Simulation summary

surface reaction chain-C6(ads) → 2 CCC(ads) on Ir(111), chain-C6: a chain of bare carbon atoms | rev-vdW-DF2 (remark: this method missed its lab check) | intrinsic activation energy of the surface step, from the adsorbed reactant 2.16 eV
BH* + * → B* + H* on Co(0001), with * a surface site | RPBE//rev-vdW-DF2 | intrinsic activation energy of the surface step, from the adsorbed reactant 0.84 eV
WO2Cl2(ads) → WOCl2(ads) + O(ads) on the W(110) surface | RPBE//rev-vdW-DF2 (remark: a pose with a barely broken bond is lower; the saddle has no imaginary mode on a rigid slab; it probably has a faster way to split; further bonds break past the saddle) | intrinsic activation energy of the surface step, from the adsorbed reactant 0.14 eV
reaction Ru(CH3)Cp(CO)* → Ru(CH3)(Cp)* + CO* on Ru(0001) | optB88-vdW//rev-vdW-DF2 (remark: the same calculation in rev-vdW-DF2 missed its lab check) | intrinsic activation energy of the surface step, from the adsorbed reactant 0.14 eV
the reaction CF3C(O)CC(O)O* → CF3C(O)CCO* + O* on Cu(111) | RPBE//rev-vdW-DF2 | intrinsic activation energy of the surface step, from the adsorbed reactant 0.40 eV
reaction CNH2* → NH2* + C* on Si-terminated hexagonal MoSi2(10-11) | r²SCAN+rVV10//rev-vdW-DF2 (remark: the same calculation in rev-vdW-DF2 missed its lab check) | intrinsic activation energy of the surface step, from the adsorbed reactant 1.37 eV
CH2CHCH2(ads) → CH2CHCH(ads) + H(ads) on the Rh(211) surface | rev-vdW-DF2 (remark: this method missed its lab check) | intrinsic activation energy of the surface step, from the adsorbed reactant 0.68 eV
reaction Ru(tmm)* → Ru(CH2C(CH)CH2)* + H* on Ru/Si-terminated CsCl-type RuSi(110), tmm: trimethylenemethane | r²SCAN+rVV10//rev-vdW-DF2 (remark: the same calculation in rev-vdW-DF2 missed its lab check) | intrinsic activation energy of the surface step, from the adsorbed reactant 1.11 eV
reaction Mo((CH3)3CN)(N(CH3)2)* → Mo((CH3)3CN)* + N(CH3)2* on Si-terminated Mo5Si3(110) | optB88-vdW//rev-vdW-DF2 (remark: the same calculation in rev-vdW-DF2 missed its lab check; a ligand is bound by another atom than usual; the barrier may be too low, as DFT didn't follow the whole path) | intrinsic activation energy of the surface step, from the adsorbed reactant 0.87 eV
CH3CHCH* → CH3CHC* + H* on the Al-terminated θ-CuAl2(001) surface | optB88-vdW//rev-vdW-DF2 (remark: the same calculation in rev-vdW-DF2 missed its lab check) | intrinsic activation energy of the surface step, from the adsorbed reactant 1.16 eV
formation of Ta(HCl)NCl* from Ta(NH)Cl2* on the N-terminated (10-11) facet of ε-phase TaN | r²SCAN+rVV10//rev-vdW-DF2 (remark: the same calculation in rev-vdW-DF2 missed its lab check; only an estimate, as no saddle converged; further bonds break past the saddle) | intrinsic activation energy of the surface step, from the adsorbed reactant 2.74 eV
dissociation of adsorbed CH2CHCHC into CHCHCHC* and H* on Al-terminated Al3Ti(110) | rev-vdW-DF2 (remark: this method missed its lab check) | intrinsic activation energy of the surface step, from the adsorbed reactant 1.39 eV